Calculated properties

A surface Zn atom (bonded to 3 O, and to O of the adsorbate; 1.3 Å below the adsorbate-free surface's top heavy atom; one of 2 alike) beside the adsorbed product of the step OH* + tBuOH → OtBu* + H2O on hydroxylated wurtzite ZnO(0001), with 5.6 bridging OH per nm² (coverage 0.92 per nm²) was studied in PBEsol ΔSCF on r2SCAN+rVV10 geometries (remark: the slab has an unscreened polarization field; the slab's own field lowers the top's lines by roughly 0.2 eV against the substrate's; its calibration, in a metal, may not carry over; the product may have lower forms), where its core-level Zn 2p3/2 binding energy (from the vacuum level of the adsorbate-free surface, calibrated to one measured line) equals 1024.27 eV.